Calculated properties

* hydroxylated α-Al2O3(0001) slab carrying 15.3 bridging OH groups per square nanometer of surface, O atom (in C4H10AlO4; bonded to O and C) of the adsorbed product of the step O-AlMe(OiPr)* + O3 → O-AlMe(OCMe2-OOOH)* (earlier: AlMe2(OiPr) monomer binds at O-H and loses Me as CH4), coverage 0.73 per nm²: HSE06 ΔSCF on r2SCAN+rVV10 geometries (remark: not checked against measurements; the product may have lower forms; less sure, as electrons probably drifted into a level that the hole pulls down) O 1s core-level shift with respect to O bound to another O in gaseous O3 -4.18 eV
* a-InGaZnO (In:Ga:Zn = 3:1:1), O atom (of a hydroxyl; neighbours Ga at 1.93 Å (which has 3 O), In at 2.27 Å (6 O), Zn at 2.28 Å (5 O); H at 1.004 Å; 1.0 Å from the defect) at interstitial H (charge -1; as a hydroxyl; nearest metals Zn at 2.5 Å, In at 2.6 Å, In at 2.6 Å, Ga at 2.6 Å and In at 2.9 Å): LAK ΔSCF on r2SCAN geometries (remark: a learned potential made the glass; metals trap two of the electrons, and in HSE06 such forms are almost never as stable as charge +1; includes a lasting rearrangement of the glass; without the cell's charged background, about 0.2 eV higher per unit of positive charge) O 1s BE shift vs. mean O BE of the defect-free film 0.91 eV
* monoclinic HfO2(001) on amorphous SiO2, O atom (bonded to 2 Si at 1.60 to 1.61 Å with an angle of 145°; 7.5 Å from the defect's centre; 4.9 Å into the amorphous SiO2 from the other interface) at interstitial H (charge +1; 1.3 Å into the amorphous SiO2 from the interface) in a stack: PBEsol ΔSCF on HSE06 geometries (remark: atoms' shifts narrowly missed their lab check; one small model of the interface; includes this model's interface dipole) O 1s binding energy shift with respect to the average peak position within the monoclinic HfO2 without the defect 1.92 eV, frozen-orbital (initial-state) contribution to the O 1s BE shift relative to the mean line of the defect-free monoclinic HfO2 interior 0.19 eV, core-hole screening contribution to the O 1s binding energy shift, referenced to the average over interior sites of defect-free m-HfO2 1.73 eV
* SiO2(101) (α-cristobalite, single SiOH: 4.9 nm⁻²), O atom (in C4H12NO3Si; bonded to O and Si) of the adsorbed product of the step O-SiH2(NHtBu)* + O3 → O-SiH(NHtBu)(OOOH)* (earlier: SiH2(NHtBu)2 binds at O-H and loses NHtBu as tBuNH2), coverage 0.61 per nm²: r2SCAN ΔSCF on r2SCAN+rVV10 geometries (remark: not checked against measurements; the product may have lower forms; less sure, as electrons probably drifted into a level that the hole pulls down) O 1s core-level shift with respect to O bound to another O in gaseous O3 -2.97 eV, screening contribution to the O 1s binding energy shift vs. O bonded to O in gaseous O3 -1.64 eV
* amorphous HfO2 on amorphous InGaZn4O7, O atom (bonded to 1 Zn at 1.93 Å and 2 Hf at 2.00 to 2.16 Å; 3.5 Å from the defect's centre; 1.2 Å into the amorphous HfO2 from the interface) at an O vacancy (charge +2; 2.0 Å into the amorphous InGaZn4O7 from the interface) in a stack: HSE06 ΔSCF (remark: atoms' shifts narrowly missed their lab check; one small model of the interface; includes a wider rearrangement of the stack; atoms move off their sites) ΔBE (O 1s, same atom, with defect minus without) 1.26 eV
* monoclinic HfO2 [P21/c], Lu on Hf's site next to interstitial Cu, charge +2, atom: O with 1 Cu at 1.82 Å, 2 Hf at 2.18 Å and 1 Lu at 2.30 Å, 1.8 Å from the defect: HSE06 ΔSCF on r2SCAN geometries (remark: such values missed their lab check) O 1s binding energy shift with respect to the corresponding site in the pristine bulk 1.30 eV, O 1s XPS chemical shift vs. the mean of all oxygen sites in the defect-free crystal 1.04 eV
* Si0.5Ge0.5(100)-p(2×2) (clean, asymmetric-dimer model), O atom (in C5MoO5; bonded to C; one of 5 alike) of reacted Mo(CO)6 (split into C5MoO5 (on Ge and Si) and CO (on Si)), coverage 0.82 per nm²: HSE06 ΔSCF on r2SCAN+rVV10 geometries (remark: not checked against measurements; one random arrangement of the alloy; other products may be lower; less sure, as electrons probably drifted into a level that the hole pulls down) ΔEB(O 1s) vs. O bonded to C in gas-phase molybdenum hexacarbonyl -1.87 eV
* amorphous ZrO2 on an amorphous SiO2 substrate, O atom (bonded to 2 Si at 1.65 to 1.66 Å and 1 Zr at 2.37 Å; 3.6 Å from the defect's centre; 0.7 Å into the amorphous SiO2 from the interface) at interstitial H (charge +1; 0.9 Å into the amorphous ZrO2 from the interface) in a stack: PBEsol ΔSCF on HSE06 geometries (remark: atoms' shifts narrowly missed their lab check; one small model of the interface; includes a wider rearrangement of the stack; includes this model's interface dipole) ΔBE(O 1s) vs. the interior mean of defect-free amorphous ZrO2 2.26 eV, initial-state term of the O 1s XPS chemical shift, measured from the mean peak position within the amorphous ZrO2 layer of the model without the defect 0.89 eV, total minus initial-state O 1s BE shift, both measured from the mean line inside the amorphous ZrO2 with the defect absent 1.37 eV
* La-doped HfO2/SiO2 on Si(001), O atom (bonded to 2 Si at 1.63 to 1.64 Å with an angle of 142°; 3.8 Å from the defect's centre; 2.0 Å into the amorphous SiO2 from the SiO2/HfO2 interface nearest the channel's lower face) at a Si dangling bond (backed by two Si and one O) with added OH (charge 0; 0.7 Å into the amorphous SiO2 from the Si/SiO2 interface at the channel's lower face) in a stack: PBEsol ΔSCF on HSE06 geometries (remark: atoms' shifts narrowly missed their lab check; one small model of the interface) O 1s core-level shift relative to the mean binding energy inside the defect-free amorphous SiO2 on the channel's upper face 0.02 eV, initial-state part of the O 1s shift relative to the mean line inside the amorphous SiO2 on the channel's upper face without the defect 0.04 eV, ΔEFS(O 1s) relative to the mean line in defect-free amorphous SiO2 on the channel's upper face -0.02 eV
* amorphous-Al2O3/bixbyite-In2O3(001) stack, O atom (bonded to 1 H at 0.98 Å and 2 Al at 1.84 to 1.90 Å; bonded to the added H; 1.7 Å into the amorphous Al2O3 from the interface) at W on In's site with added H (charge +3; spin moment 1 μB; at the interface) in a stack: HSE06 ΔSCF (remark: atoms' shifts narrowly missed their lab check; one small model of the interface; the mean of any spin-split line; includes a wider rearrangement of the stack; includes this model's interface dipole) core-level O 1s binding-energy shift (relative to the mean line inside the bixbyite In2O3 without the defect) 3.54 eV
* amorphous SiO2 on an amorphous InGaZnO4 substrate, added O atom (bonded to 2 Ga at 1.91 to 1.92 Å, 1 In at 2.10 Å and 1 Zn at 2.11 Å; 4.4 Å into the amorphous InGaZnO4 from the interface) at interstitial O (charge -2; 4.4 Å into the amorphous InGaZnO4 from the interface) in a stack: HSE06 ΔSCF (remark: atoms' shifts narrowly missed their lab check; one small model of the interface; atoms move off their sites; not converged with the cell's size) ΔBE(O 1s) vs. the interior mean of defect-free amorphous InGaZnO4 -0.64 eV
* SiO2/Si(110) interface, O atom (bonded to 2 Si at 1.62 to 1.66 Å with an angle of 155°; 2.9 Å from the defect's centre; 0.4 Å into the amorphous SiO2 from the interface) at a Si dangling bond (backed by two O and one Si) with added NH2 (charge 0; 1.7 Å into the amorphous SiO2 from the interface) in a stack: r2SCAN ΔSCF on HSE06 geometries (remark: atoms' shifts narrowly missed their lab check; one small model of the interface) ΔBE (O 1s, same atom, with defect minus without) 0.13 eV
* amorphous In-Zn oxide (In:Zn = 2:1), O atom (of those within 4 Å) whose 1s level changes most at an O vacancy holding one H (charge -1; with two electrons trapped on metals): r2SCAN ΔSCF (remark: not checked against measurements; a learned potential made the glass; without the cell's charged background, about 0.2 eV higher per unit of positive charge; most sites may ionize in a larger cell; some sites aren't minima in HSE06; some sites include a lasting rearrangement of the glass; most sites are probably less stable than at charge +1) mean shift in O 1s core-electron binding energy (ΔCEBE) across 22 sites, measured from the oxygen average in the defect-free film -0.32 eV, O 1s core-level binding energy shift relative to the O average in the defect-free film (minimum over 22 sites) -1.08 eV, O 1s core-level shift (CLS) from the mean O 1s BE of the defect-free film, maximum across 22 sites 0.21 eV, O 1s core-level shift (CLS) from the mean O 1s binding energy of the defect-free film, averaged over the 4 sites with 2 In and 1 Zn nearest neighbours -0.80 eV, O 1s core-level shift (CLS) averaged over the 6 sites with 3 In as bonded neighbours and referenced to the mean O binding energy in the defect-free film -0.54 eV, O 1s core-level shift (CLS) from the mean O 1s binding energy of the defect-free film, averaged over the 3 sites with 3 In and 1 Zn nearest neighbours 0.10 eV
* amorphous HfO2 on an amorphous In2O3 substrate, O atom (bonded to 1 Al at 1.84 Å, 1 In at 2.11 Å and 1 Hf at 2.14 Å; bonded to the added Al; 1.4 Å into the amorphous In2O3 from the interface) at Al on In's site with added H (charge +1; 3.5 Å into the amorphous In2O3 from the interface) in a stack: PBEsol ΔSCF on HSE06 geometries (remark: atoms' shifts narrowly missed their lab check; one small model of the interface; includes a wider rearrangement of the stack) ΔBE (O 1s, same atom, with defect minus without) 0.71 eV, initial-state term of ΔEB(O 1s) relative to the same atom in the defect-free model 0.41 eV, final-state relaxation contribution to the O 1s BE shift vs. the same atom with no defect 0.30 eV
* amorphous Al2O3 between W(110) electrodes with 6.2 more O per nm², O atom (bonded to 3 Al at 1.70 to 1.86 Å; 2.7 Å from the defect's centre; 3.3 Å into the amorphous Al2O3 from the electrode's outer plane) at interstitial O (1.4 Å outside the electrode's outer plane) in a stack: r2SCAN ΔSCF (remark: atoms' shifts narrowly missed their lab check; one small model of the interface; the stack has a lower, rebuilt form) ΔBE (O 1s, same atom, with defect minus without) -0.33 eV
* indium gallium oxide (amorphous, 1 In per 2 Ga), O atom (of a hydroxyl; neighbours Ga at 1.83 Å (which has 4 O), In at 2.19 Å (6 O); H at 0.974 Å; 0.97 Å from the defect) at interstitial H (charge -1; as a hydroxyl; nearest metals Ga at 2.5 Å, In at 2.7 Å, Ga at 2.8 Å, Ga at 3.0 Å and In at 3.1 Å): HSE06 ΔSCF on r2SCAN geometries (remark: a learned potential made the glass; metals trap two of the electrons, and in HSE06 such forms are almost never as stable as charge +1; without the cell's charged background, about 0.2 eV higher per unit of positive charge) O 1s BE shift vs. mean O BE of the defect-free film 1.02 eV
* amorphous HfO2 on monolayer WS2, O atom (bonded to 4 Hf at 2.09 to 2.69 Å; 2.7 Å from the defect's centre; 3.4 Å into the amorphous HfO2 from the interface) at an O dangling bond (backed by one Hf) (charge -1; 2.0 Å into the amorphous HfO2 from the interface) in a stack: PBEsol ΔSCF on HSE06+D3(BJ) geometries (remark: atoms' shifts narrowly missed their lab check; one small model of the interface) ΔBE (O 1s, same atom, with defect minus without) -0.22 eV, initial-state term of ΔEB(O 1s) relative to the same atom in the defect-free model -0.20 eV, final-state relaxation contribution to the O 1s BE shift vs. the same atom with no defect -0.02 eV
* amorphous Al2O3 on an amorphous SiO2 substrate, O atom (bonded to 3 Al at 1.75 to 1.82 Å; 3.5 Å from the defect's centre; 3.4 Å into the amorphous Al2O3 from the interface) at an O vacancy with added 2 H (charge +2; 0.4 Å into the amorphous Al2O3 from the interface) in a stack: r2SCAN ΔSCF on HSE06 geometries (remark: atoms' shifts narrowly missed their lab check; one small model of the interface; includes a wider rearrangement of the stack) ΔBE(O 1s) vs. the interior mean of defect-free amorphous Al2O3 1.91 eV
* amorphous Al2O3 film on a β-Ga2O3(-201) substrate, O atom (bonded to 3 Al at 1.73 to 1.87 Å; 2.4 Å from the defect's centre; 2.0 Å into the amorphous Al2O3 from the interface) at an O vacancy (charge +2; 1.0 Å into the amorphous Al2O3 from the interface) in a stack: PBEsol ΔSCF on HSE06 geometries (remark: atoms' shifts narrowly missed their lab check; one small model of the interface; the glass has partly ordered) ΔBE (O 1s, same atom, with defect minus without) 1.32 eV, initial-state term of ΔEB(O 1s) relative to the same atom in the defect-free model 1.22 eV, final-state relaxation contribution to the O 1s BE shift vs. the same atom with no defect 0.10 eV
* amorphous SiO2 film on a β-Ga2O3(001) substrate, O atom (bonded to 2 Si at 1.61 to 1.62 Å with an angle of 136°; 6.1 Å into the amorphous SiO2 from the interface) in a stack: PBEsol ΔSCF on HSE06 geometries (remark: atoms' shifts narrowly missed their lab check; one small model of the interface; includes this model's interface dipole) O 1s XPS chemical shift from the mean line in the interior of the β-Ga2O3 layer 1.06 eV, initial-state part of the O 1s shift (relative to the mean line inside the β-Ga2O3) -0.51 eV, final-state (screening) part of the O 1s shift (relative to the mean line inside the β-Ga2O3) 1.57 eV
* amorphous La2O3 on an amorphous HfO2 substrate, O atom (bonded to 5 La at 2.37 to 2.90 Å; 6.0 Å from the defect's centre; 5.0 Å into the amorphous La2O3 from the other interface) at an O vacancy (charge 0; 3.5 Å into the amorphous La2O3 from the interface) in a stack: r2SCAN ΔSCF on HSE06 geometries (remark: atoms' shifts narrowly missed their lab check; one small model of the interface; includes a wider rearrangement of the stack; atoms move off their sites; the atoms were relaxed in a higher electronic state) ΔBE(O 1s) vs. the interior mean of defect-free amorphous La2O3 -0.13 eV
* β-gallia, substitutional Ca on the Ga site paired with an O monovacancy (Ca(Ga)–V(O)), charge -1, on the O site with 3 Ga at 1.84 to 1.94 Å and the Ga site with 6 O at 1.94 to 2.07 Å, atom: O with 2 Ga at 1.80 to 1.90 Å and 1 Ca at 2.20 Å, 2.2 Å from the defect: PBEsol ΔSCF on r2SCAN geometries (remark: such values missed their lab check) O 1s binding energy shift with respect to the corresponding site in the pristine bulk -0.96 eV, O 1s XPS chemical shift vs. the mean of all oxygen sites in the defect-free crystal -1.18 eV
* Mo(110) with half a monolayer of O adsorbed at three-fold hollows in a (2×1) pattern, O atom (in C4H10O3P; bonded to H and P; donating an H bond to O) of reacted BuPO3H2 (split into C4H10O3P (on Mo) and H (on O)), coverage 0.55 per nm²: r2SCAN ΔSCF on r2SCAN+rVV10 geometries (remark: not checked against measurements; other products may be lower) core-level O 1s binding-energy shift (relative to O bonded to H and P in gaseous BuPO3H2, after adding the adsorbate-free surface's work function) -1.00 eV, initial-state part of the O 1s shift (relative to O bonded to H and P in gaseous BuPO3H2, after adding the adsorbate-free surface's work function) 1.07 eV, final-state (screening) part of the O 1s shift (relative to O bonded to H and P in gaseous BuPO3H2, after adding the adsorbate-free surface's work function) -2.07 eV
* gallium zinc oxide (amorphous, 1 Ga per 2 Zn), O atom (neighbours Zn at 1.90 Å (which has 4 O), Zn at 1.96 Å (4 O), Zn at 2.01 Å (3 O), Zn at 2.06 Å (5 O); 3.57 Å from the defect) at an O vacancy holding one H (charge -1; as H on metal; the missing O was bonded to 1 Ga and 3 Zn; nearest metals Zn at 1.8 Å, Zn at 1.9 Å, Zn at 1.9 Å, Ga at 2.3 Å and Zn at 3.2 Å): LAK ΔSCF on r2SCAN geometries (remark: not checked against measurements; a learned potential made the glass; metals trap two of the electrons, and in HSE06 such forms are almost never as stable as charge +1; without the cell's charged background, about 0.2 eV higher per unit of positive charge) O 1s BE shift vs. mean O BE of the defect-free film -0.95 eV